A neutral La-site vacancy in hexagonal LaH3O3 (28-atom cell) was studied in PBEsol, where its net μ_spin per cell equals 3 μ_B and its maximum local spin moment equals 0.155 μ_B.
Within r²SCAN, CuAgCdSiS2Te2 (space group C2) is found to have a harmonic average of the effective mass of holes over crystal directions of 0.516 m_e and a ΔE_mix vs. Fmm2 Cu2CdSiS2Te2 and Fmm2 Ag2CdSiS2Te2 of -1.562 meV atom⁻¹.
Within rVV10, an ultrathin sheet of PtNb2Te6 (space group C2/m) (2 layers) is found to have a cleavage energy Ecl of 0.48 J/m2.
An ultrathin sheet of As2S2Se was studied in HISS, where its ionization potential equals 6.60 eV.